{"formula": "NaInSe2", "sg": "R-3m", "xc": "HSEsol", "calculated minimum direct band gap [eV]": 2.088}
{"formula": "AuCu7", "sg": "Fm-3m", "xc": "GFN1-xTB (tight binding)", "lowest q = 0 optical phonon frequency ν_opt (minus sign if imaginary) [1/cm]": 63.99}
{"formula": "GaAl3As3Sb", "sg": "Cm", "case": "ε_biax = -1.5% in the (100) plane, all other strains zero", "xc": "SevenNet-l3i5 (machine-learned potential)", "lowest q = 0 optical phonon frequency ν_opt (minus sign if imaginary) [1/cm]": 57.58}
{"formula": "Nb5Ga", "sg": "P2/m", "case": "uniaxial strain ∥ [100]: -1.5%", "xc": "DFT-r2SCAN", "remark": "without LO-TO splitting", "highest optical phonon frequency at Γ [1/cm]": 244}
{"formula": "MgLaNO", "sg": "Pmc21", "xc": "SevenNet-0 (machine-learned potential)", "lowest q = 0 optical phonon frequency ν_opt (minus sign if imaginary) [1/cm]": 72.66}
{"formula": "Sc2Te3", "sg": "R-3c", "xc": "DD-r²SCANH+SOC", "calculated minimum direct band gap [eV]": 0.842}
{"formula": "LiFeF4", "sg": "Cmmm", "xc": "r²SCAN+rVV10", "total magnetic moment per atom [Bohr magnetons per atom]": 0.00}
{"formula": "Sn2Ge2S3Se", "sg": "Cm", "case": "-1% biaxial strain in the (001) plane", "xc": "DFT-r2SCAN", "remark": "doubtful: it relaxed to a cell whose proportions differ from the given one's by over 8%", "volume per atom [Å³ per atom]": 24.0}
{"formula": "Pt2Mo-type MoNi2", "case": "-4.5% biaxial strain parallel to (001)", "xc": "DFT-HSE06", "lowest q = 0 optical phonon frequency ν_opt (minus sign if imaginary) [1/cm]": 184.3}
{"formula": "BaSrCd4In2Ga2", "sg": "Amm2", "xc": "DFT (LDA)", "density of states within about 0.2 eV of the Fermi energy [states/eV per atom]": 0.390}
{"formula": "Fe2O3", "sg": "R-3c", "xc": "DFT-r2SCAN", "a-axis length [Å]": 4.778, "lattice constant c [Å]": 13.11, "mass per unit volume [g/cm³]": 6.136, "mean nearest-neighbour distance [Å]": 1.889, "mean separation ⟨d⟩ between iron and its 6 closest neighbors [Å]": 1.919, "expt.": "a = 5.039, c = 13.76 Å (hematite), density = 5.24 g/cm³ (α, mineral)"}
{"formula": "RhPdZnAl", "sg": "P4mm", "case": "external pressure of 6 GPa", "xc": "DFT-PBEsol", "lowest q = 0 optical phonon frequency ν_opt (minus sign if imaginary) [1/cm]": 135.2}
{"formula": "Ti3B2", "sg": "P4/mbm", "case": "using the V3B2 cell parameters", "xc": "DFT-r2SCAN", "electron-phonon resistivity at 300 K [μΩ·cm]": 35.0}
{"formula": "Ge5Si", "sg": "I-4m2", "case": "+0.8% biaxial strain in the (001) plane", "xc": "DFT-HSE06", "volume per atom [Å³ per atom]": 22.5}
{"formula": "LaAuSb2", "sg": "P4/nmm", "xc": "mBEEF", "density of states within about 0.2 eV of the Fermi energy [states/eV per atom]": 0.264}
{"formula": "Ba2ZrPdO6", "sg": "Fm-3m", "xc": "DFT-PBEsol", "remark": "without LO-TO splitting", "highest optical phonon frequency at Γ [1/cm]": 755}